DFT results

With TASK, we obtain for tetragonal Ga4Sb2SnTe (I-42m) a theoretical TASK band gap indirectness (E_dir − E_g) of 0.00 eV.
Calculations on orthorhombic magnesium mercury selenide MgHgSe2 (Pmn2_1) with r2SCAN yield a maximum directional lattice thermal conductivity at 300 K from the Boltzmann transport equation with r2SCAN of 1.24 W m-1 K-1.